| Crystal | Symmetry | System | Method | Remark | Highest phonon wavenumber at q = 0 (without LO–TO splitting) [cm^-1] |
|---|---|---|---|---|---|
| YScAlN3 | P3m1, #156 | +0.8% uniaxial strain along [1-100] | DFT (r2SCAN) | without LO-TO splitting | 679 |
| TaWMo2S8 | P3m1, #156 | +1% biaxial strain in the (0001) plane | r²SCAN+D3(BJ) | without LO-TO splitting | 459 |